Computed values

| crystal | space group | case | method | remark | result |
|---|---|---|---|---|---|
| Sr2Pd3InGe4 | C222 | Sb substituting for Ge (site 2 of 3), 1 in 12 | PBEsol | - | DOS within ~0.4 eV of E$_F$ 0.418 states/eV per atom |
| YZr3N4 | Pm-3m | neutral C interstitial, 32-atom cell | v2-sregTM | - | DOS within ~0.4 eV of E$_F$ 0.257 states/eV per atom |
| CoNi$_2$Al$_2$(001) slab | I4/mmm | 7.2 Å thick layer | mBEEF | - | work function Φ 4.64 eV |
| HfRhPtZn | I$\bar{4}$m2 | Ni at the Pt position, on 1 of 8 sublattice sites | HSE06 | - | substitution energy 1.51 eV |
| CaV$_2$O$_5$ | Pmmn | - | HSE06 | not the ground state | calculated largest E$_g$ near the Fermi energy 3.116 eV; calculated energy gap between occupied and unoccupied states 3.116 eV; largest local spin magnetic moment μ$_{spin}$ 0.777 μB |
| LaCu$_2$InO$_4$(11$\bar{2}$0) slab | P$\bar{3}$m1 | 5.4 Å thick layer | r2SCAN | - | calculated electronic band gap 0.69 eV |
| ZrPd$_5$Ag$_2$(100) slab | I4/mmm | 6.0 Å thick layer | r2SCAN | - | DOS within ~0.2 eV of E$_F$ 0.493 states/eV per atom |
| Pb$_4$CdS$_3$Se$_2$(100) slab | I4mm | 8.4 Å thick layer | TPSS | - | IP 4.69 eV |
| TaCrN(10$\bar{1}$0) slab | P31m | 13.1 Å thick layer | r2SCAN | doubtful | DOS within ~0.2 eV of E$_F$ 0.479 states/eV per atom; spin polarization near the Fermi level 16.05 %; largest local spin magnetic moment μ$_{spin}$ 2.361 μB |
| Ga$_2$SeS | - | nanosheet | PBEsol | - | electron affinity χ 3.86 eV |
| MnFe$_4$Co$_3$ | R$\bar{3}$m | neutral missing Co atom, 32-atom supercell, elemental reference states | r2SCAN | - | formation energy 2.50 eV |
| PdSbF$_6$(001) slab | Fm$\bar{3}$m | 12.5 Å thick layer | HISS | - | calculated electronic band gap 0.00 eV |
| Hf2Cr3Ir | P63/mmc | - | PBEsol | - | elastic stiffness coefficient c$_{33}$ 368.8 GPa; elastic stiffness coefficient c$_{44}$ 94.11 GPa; ν (Hill average) 0.337 |
| Mg5ZnGe3O12 | P1 | - | PBEsol+D3(BJ) | - | CBM effective mass 0.37 mₑ |
| Zr$_6$SnBi$_2$(10$\bar{1}$0) slab | P$\bar{6}$2m | 20.0 Å thick layer | HSE06 | - | work function Φ 3.61 eV |
| Ag12InSn3 | P4/mmm | neutral Sn vacancy (site 2 of 2), 32-atom cell | r2SCAN | - | mean radial displacement of the defect's first coordination shell (positive outward) -0.051 Å; displacement d$_{max}$ of the most displaced host atom 0.122 Å |